{"compound": "potassium oxide K₂O", "space_group": "Pnma, orthorhombic", "method": "DFT-r2SCAN", "net spin moment [Bohr magnetons per atom]": 0.0}